DFT results

## KTlGeCl5Br in Imm2
rev-vdW-DF2 results
calculated band gap: 1.03 eV

## Mg4LaAg in P4/mmm
SCAN results
calculated band gap: 0.00 eV

## RbO2Cl in Cmcm
PBE0 results
calculated band gap: 4.97 eV

## Li2HfCl6 in R-3, -3% [11-20] uniaxial strain, lateral dimensions fixed
DD-r2SCANH results
calculated band gap: 7.25 eV

## RuIn3 in P42/mnm, +2.4% uniaxial strain along [110]
optB86b-vdW results
remark: doubtful: the gap is so narrow that the bands may be crossed or inverted
calculated band gap: 0.09 eV

## LiSc2TaO6 in R3, (0001)-plane biaxial strain: +1.5%
DD-RSH-CAM+SOC results
calculated band gap: 7.45 eV

## zinc-blende CdTe
PBEsol+SOC results
calculated band gap: 0.28 eV
measured: band gap 1.56 eV (zincblende, 300 K)

## CuInSTe in I212121
GW (G0W0 from HSE06) results
calculated band gap: 0.78 eV

## BiSbTe2S in P2/m
HSE03 results
calculated band gap: 0.48 eV

## SrCa2LaNi in P4/mmm
LDA+SOC results
calculated band gap: 0.00 eV

## LiCuIn2Te4 in I-4
HISS results
calculated band gap: 2.00 eV

## TiAuGa in F-43m
PBEsol+SOC results
calculated band gap: 0.49 eV

## Ga4P3As in Amm2
hybrid DFT (HSE06) results
calculated band gap: 2.06 eV
measured: GaP0.75As0.25 (alloy, F-43m): band gap 2.12 eV (300 K, indirect, single-crystal epitaxial film, optical measurement)

## Zn4SnS5 in I4/mmm
hybrid DFT (HSE06) results
calculated band gap: 0.00 eV

## NH4At in Imm2, (001)-plane biaxial strain: -2%
hybrid DFT (HSE06) results
calculated band gap: 3.92 eV

## Sn2TeS2 in C2/m
hybrid DFT (HSE06) results
calculated band gap: 0.00 eV

## CaPb2SnTe4 in P4/mmm, (001)-plane biaxial strain: -1.2%
DFT (PBEsol) results
calculated band gap: 0.52 eV

## Rb2NaGaI4 in P2/m, at 4 GPa
hybrid DFT (HSE06) results
calculated band gap: 3.46 eV

## ScTi2TaO8 in I-4m2
DD-r2SCANH results
calculated band gap: 4.93 eV

## MgZnGeSe4 in I-4
mTASK results
calculated band gap: 3.06 eV

## Sc4Zr2ZnGaC2 in I4/mmm
HSE03 results
calculated band gap: 0.00 eV

## Zr2CoSi2 in C2/m, +0.8% [010] uniaxial strain
HISS results
calculated band gap: 0.00 eV

## KF2H in P63/mmc
rSCAN results
calculated band gap: 7.37 eV

## TiRhAl6 in P4/mmm
HISS results
calculated band gap: 0.00 eV

## RhAu2Zn3 in P4/mmm, lattice parameters set to RhNi2Zn3 values
hybrid DFT (HSE06) results
calculated band gap: 0.00 eV

## NaScW2O8 in I-4
MS-B86bl results
calculated band gap: 3.46 eV

## HfO2 in P42/nmc, +1.2% biaxial strain in the (100) plane
DFT (PBEsol) results
calculated band gap: 4.54 eV
measured: unstrained HfO2 (phase not stated): band gap 5.65 eV (indirect)

## ZnGeSe3 in R-3
HSEsol results
calculated band gap: 0.51 eV

## HfSSe in Pnma
GW (G0W0 from r2SCAN) results
calculated band gap: 1.56 eV

## TaNbAs4 in Cm, +3% uniaxial strain along [001]
DFT (PBEsol) results
calculated band gap: 0.00 eV

## HfZr3O8 in P1
DFT-LDA results
calculated band gap: 3.59 eV

## MgPd2Cu in Fm-3m
HSE03 results
calculated band gap: 0.00 eV